Simulation summary

PtLa2Sr (R3m, No. 160) | DFT-r2SCAN | closest La–Pt contact distance 2.93 Å | closest Sr–La contact distance 4.25 Å
Ga3Pd12Mg (P4/mmm, No. 123) | DFT-r2SCAN | closest Pd–Ga contact distance 2.73 Å | NN Pd–Pd separation 2.73 Å | closest Mg–Pd contact distance 2.76 Å
RhSr2 (Fm-3m, No. 225) | DFT-r2SCAN | closest Sr–Rh contact distance 3.16 Å
EuRb2Br4 (Pbam, No. 55) | r²SCAN+rVV10 | closest Eu–Br contact distance 2.97 Å | closest Rb–Br contact distance 3.36 Å
In2Tl3LiI6 (C2/m, No. 12) | r²SCAN+rVV10 | closest Li–I contact distance 3.03 Å | closest In–I contact distance 3.39 Å | closest Tl–I contact distance 3.40 Å
C6H12CaCoO12 (C2/c) | r²SCAN+U+rVV10 | closest H–O contact distance 0.97 Å | closest H–C contact distance 1.09 Å | closest C–O contact distance 1.26 Å | closest Co–O contact distance 2.06 Å | closest Ca–O contact distance 2.37 Å
Pd2La3Si3 (Cmcm, No. 63) | DFT-r2SCAN | NN Si–Si separation 2.36 Å | closest Pd–Si contact distance 2.51 Å | closest La–Pd contact distance 3.09 Å | closest La–Si contact distance 3.12 Å
Nb5V (Cmmm) | DFT-r2SCAN | NN Nb–Nb separation 2.81 Å | closest Nb–V contact distance 2.81 Å
ZnN2F2 (P-3m1) | r²SCAN+rVV10 | NN N–N separation 1.09 Å | closest Zn–F contact distance 2.05 Å
Pb2SCl2 (P-3m1, No. 164) | r²SCAN+rVV10 | closest Pb–Cl contact distance 2.89 Å | closest Pb–S contact distance 3.00 Å
Mg2CaAsN (P4/mmm, No. 123) | DFT-r2SCAN | closest Mg–N contact distance 2.12 Å | closest Ca–N contact distance 2.38 Å | closest Ca–As contact distance 3.00 Å
Sn2Cu2Ca (C2/m, No. 12) | DFT-r2SCAN | NN Cu–Cu separation 2.52 Å | closest Cu–Sn contact distance 2.60 Å | closest Ca–Cu contact distance 3.12 Å
BaZr2N3 (Immm) | DFT-r2SCAN | closest Zr–N contact distance 2.10 Å | closest Ba–N contact distance 2.93 Å
AgMnO3 (Cmmm) | r²SCAN+U | closest Mn–O contact distance 1.90 Å | closest Ag–O contact distance 2.04 Å
AlAs3O9 (Cc, No. 9) | DFT-r2SCAN | closest As–O contact distance 1.63 Å | closest Al–O contact distance 1.88 Å
AlMn2Hf3 (P4/mmm, No. 123) | DFT-r2SCAN | closest Hf–Mn contact distance 2.66 Å | closest Hf–Al contact distance 2.90 Å